crystal; space group; case; functional; result; experiment
trigonal ScGe₃Te₆; P312, #149; -; r²SCAN; volume 32.0 Å³/atom; -
zinc blende ZnS; F-43m, #216; temperature: 300; Boltzmann equation in r2SCAN; "mean lattice thermal conductivity in r2SCAN at 300 K 36.0 W/(m K); lattice thermal conductivity in its worst direction at 300 K by the Boltzmann equation in r2SCAN 35.96 W/(m K); ratio of the best direction's lattice thermal conductivity to the worst's at 300 K by the Boltzmann equation in r2SCAN 1.00; mean width of the phonons, as a share of their frequency, at 300 K by the Boltzmann equation in r2SCAN 1.79 %; share of the lattice thermal conductivity that is tunnelling between modes at 300 K by the Boltzmann equation in r2SCAN 1.07 %"; thermal conductivity = 27 W/(m K) (cubic, single crystal, undoped)
rhombohedral Zr₂BeBN; R3m, #160; -; r²SCAN; "density 6.13 g/cm³; energy above competing phases -15 meV/atom; cohesive energy 6.43 eV/atom; states at Fermi level 0.11 per eV per atom"; -
rhombohedral BiSb₃Te₆; R-3m, #166; temperature: 300; Boltzmann equation in r2SCAN+rVV10; "mean lattice thermal conductivity at 300 K by the Boltzmann equation in r2SCAN 1.29 W/(m K); lattice thermal conductivity in its worst direction at 300 K by the Boltzmann equation in r2SCAN 0.62 W/(m K); ratio of the best direction's lattice thermal conductivity to the worst's at 300 K by the Boltzmann equation in r2SCAN 2.64; mean width of the phonons, as a share of their frequency, at 300 K by the Boltzmann equation in r2SCAN 3.29 %; share of the lattice thermal conductivity that is tunnelling between modes at 300 K by the Boltzmann equation in r2SCAN 19.44 %"; thermal conductivity = 1.4 W/(m K) (single crystal, 3.5e+19 carriers per cm³, in the basal plane, 300 K, p-type)
triclinic K₂Cu₃(SeO₃)₄; P-1, #2; -; r2SCAN+U; bulk modulus 54 GPa; -
tetragonal KLi₂TaTe₄; I-42m, #121; -; HSE06+D3; formation energy -0.69 eV/atom; -
rhombohedral LiAg₃Sc₄S₈; R-3m, #166; -; r2SCAN+rVV10; net magnetic moment 0.00 μB/atom; -
LaIr2Be2; I4/mmm; -; r²SCAN; formation energy -0.55 eV/atom; -